Computed values

* atomic S on the Si-terminated MnP-type RhSi(011) surface, b<a<c axes, S at 1.3 atoms per nm², energetically preferred site: rev-vdW-DF2 smallest of the three sulfur vibration frequencies in the rigid-lattice approximation 187 cm-1, S local vibrational mode (LVM) frequency, middle of three, host frozen 200 cm-1, highest of three vibrational eigenfrequencies with only the S atom free to move 339 cm-1